We ran SCAN+rVV10 on a Mn<sub>Si</sub> center in Ge<sub>2</sub>Si (P31m) (1 in 12) (remark: doubtful: the moment doesn't fit the electron count, so bands are partly filled on this k-mesh) and found that its total spin moment per cell is 3.5 μB and its maximum atom-resolved spin moment is 3.740 μB. We ran GGA-PBEsol on a Ge<sub>Ga</sub> center in GaAl<sub>5</sub>As<sub>6</sub> (P-4m2) (1 in 4) (remark: doubtful) and found that its total spin moment per cell is 0.182 μB and its maximum atom-resolved spin moment is 0.026 μB. When a Cl<sub>S</sub> center in a sheet of strontium dithionate (25% Cl) is calculated with WC, the total spin moment per cell is 1 μB and the maximum atom-resolved spin moment is 0.214 μB. When a Va<sub>Na</sub><sup>×</sup> center (site 2 of 2) in Na<sub>2</sub>TlBiI<sub>6</sub> (R3) (30-atom cell) is calculated with r²SCAN (remark: doubtful: the moment doesn't fit the electron count, so bands are partly filled on this k-mesh), the total spin moment per cell is 0.777 μB and the maximum atom-resolved spin moment is 0.144 μB.